DFT results

formula	space group	system	method	result
YInCO	R-3m	-	r2SCAN meta-GGA	formation energy from the elements -1.4 eV per atom
La3SnN2	I4/mmm	under an applied pressure of 3 GPa	PET-OMAD-S (machine-learned potential)	V/N 23 Å3/atom
Ir3Ru2	I4/mmm	-	r2SCAN meta-GGA	crystallographic density Dx 18.49 g/cm³; average nearest-neighbor distance ⟨dNN⟩ 2.682 angstrom; cell parameter a 2.702 angstrom; cell length c 19.16 angstrom; average Ru-site bond length (12 nearest neighbors) 2.696 angstrom
Mo4IrRhNi2	P4/mmm	-	DFT-LDA	formation energy from the elements -0.1 eV per atom
Mg4TeSeS10	P-1	under an applied pressure of 1 GPa	SCAN	N(E) within ~0.4 eV of EF 0.219 states/eV per atom
Zr3Pd3Al2Ga	Amm2	Amm2 configuration, 33% heteroatomic pairs	OFR2	reflectivity R(λ = 589 nm) 59.26 %; index of refraction at 589 nm 3.479; extinction coefficient at 589 nm 3.754; index of refraction at 193 nm 1.375; extinction coefficient at 193 nm 1.988
Ca3In2Ge4	C2/m	-	PET-OMAD-S (machine-learned potential)	V/N 24 Å3/atom
C7H7IN2S	P-1	at 2 GPa	rVV10	hole eff. mass (directional harmonic avg.) 1.989 m_0